{"compound": "tetragonal Ba₅TbTe₃", "space_group": "P4/nmm, tetragonal", "method": "DFT-r2SCAN", "formation energy per atom [eV atom⁻¹]": -1.28}
{"compound": "ZnGa2SiO6", "space_group": "Cmcm", "method": "DFT-r2SCAN", "formation energy per atom [eV atom⁻¹]": -2.28}
{"compound": "Y4B3", "space_group": "Cmcm", "method": "DFT-r2SCAN", "formation energy per atom [eV atom⁻¹]": -0.34}
{"compound": "rhombohedral InSnTe", "space_group": "R3̄m, rhombohedral", "method": "r²SCAN+rVV10", "formation energy per atom [eV atom⁻¹]": -0.28}
{"compound": "tetragonal CoSiO₄", "space_group": "I4̄, tetragonal", "method": "DFT-HSE06", "formation energy per atom [eV atom⁻¹]": -1.72}
{"compound": "tetragonal ZrTi₂Si", "space_group": "I4₁/amd, tetragonal", "method": "DFT-r2SCAN", "formation energy per atom [eV atom⁻¹]": -0.61}
{"compound": "orthorhombic Mo₇C₂", "space_group": "Cmc2₁, orthorhombic", "method": "DFT-r2SCAN", "formation energy per atom [eV atom⁻¹]": 0.01}
{"compound": "trigonal Mg₂HfRh₃", "space_group": "P3̄m1, trigonal", "method": "DFT-r2SCAN", "formation energy per atom [eV atom⁻¹]": -0.81}
{"compound": "hexagonal TiAlAs₂", "space_group": "P6₃/mmc, hexagonal", "method": "r²SCAN+rVV10", "formation energy per atom [eV atom⁻¹]": -0.48}
{"compound": "monoclinic Si₃ON₃Cl", "space_group": "P2₁/c, monoclinic", "system": "without spin polarization", "method": "r²SCAN+rVV10", "formation energy per atom [eV atom⁻¹]": -1.63}
{"compound": "monoclinic Rb₂NiSe₃", "space_group": "P2₁/m, monoclinic", "system": "without spin polarization", "method": "DFT-r2SCAN", "formation energy per atom [eV atom⁻¹]": -0.61}
{"compound": "monoclinic Sn₂WO₇", "space_group": "P2₁, monoclinic", "method": "r²SCAN+rVV10", "formation energy per atom [eV atom⁻¹]": -2.08}
{"compound": "monoclinic Ag₂TaSbO₆", "space_group": "C2/c, monoclinic", "method": "SCAN", "formation energy per atom [eV atom⁻¹]": -1.62}
{"compound": "orthorhombic HfMnAl", "space_group": "Imma, orthorhombic", "method": "DFT-r2SCAN", "formation energy per atom [eV atom⁻¹]": -0.39}
{"compound": "monoclinic Sn₂VO₃(BO₃)", "space_group": "P2₁, monoclinic", "method": "r²SCAN+rVV10", "formation energy per atom [eV atom⁻¹]": -2.15}
{"compound": "tetragonal TiTa₂FeCoGeC₃", "space_group": "P4mm, tetragonal", "method": "DFT-PBEsol", "formation energy per atom [eV atom⁻¹]": -0.59}
{"compound": "InAlSnO5", "space_group": "P2/m", "method": "r²SCAN+rVV10", "formation energy per atom [eV atom⁻¹]": -2.35}
{"compound": "tetragonal Cr₂GaGe", "space_group": "P4̄m2, tetragonal", "method": "DFT-r2SCAN", "formation energy per atom [eV atom⁻¹]": -0.02}
{"compound": "tetragonal W₃Si₄", "space_group": "I4/mmm, tetragonal", "method": "DFT-r2SCAN", "formation energy per atom [eV atom⁻¹]": -0.27}
{"compound": "monoclinic Ca₂Ni₉O₁₃", "space_group": "Cm, monoclinic", "method": "DFT-r2SCAN", "formation energy per atom [eV atom⁻¹]": -1.45}
{"compound": "trigonal CoRh₂Si₂", "space_group": "P3̄m1, trigonal", "method": "DFT-r2SCAN", "formation energy per atom [eV atom⁻¹]": -0.66}
{"compound": "Zn3O2S", "space_group": "P3", "method": "r²SCAN+rVV10", "formation energy per atom [eV atom⁻¹]": -1.40}
{"compound": "monoclinic La₂ZrO₅", "space_group": "P2₁/c, monoclinic", "method": "DFT-r2SCAN", "formation energy per atom [eV atom⁻¹]": -3.75}
{"compound": "triclinic BaBiSnF₇", "space_group": "P1̄, triclinic", "method": "DFT-r2SCAN", "formation energy per atom [eV atom⁻¹]": -3.02}